DFT results

Formula; Space group; Theory; Remark; Mixing enthalpy with respect to P42/mnm PbO2 and P42/mnm MoO2 [meV/atom]
tetragonal MoO4Pb; I4_1md; SevenNet-l3i5 (machine-learned potential); doubtful: the cell and its end members may not have kept one structure; -54.92